DFT results

Task: estimate the transition-state theory on r2SCAN+rVV10 result for the reaction Si2H6 → SiH3* + SiH3* on amorphous HfO2 surface with an OH density of 6.7 nm⁻² (1.19 nm² supercell, gas pressure 10 Pa) (remark: this method missed its lab check on sticking probabilities; one patch of a glass that a learned potential made; other bonds change too; the product can fall back, so it assumes a further step that takes 1 s; with estimated vibrations).
Answer: log10(r_net / s⁻¹) per site at 150 °C, competing reactions neglected -7.0, log10(r_net / s⁻¹) per site at 250 °C, competing reactions neglected -8.3, log10(r_net / s⁻¹) per site at 350 °C, competing reactions neglected -9.1 and log10(r_net / s⁻¹) per site at 450 °C, competing reactions neglected -9.7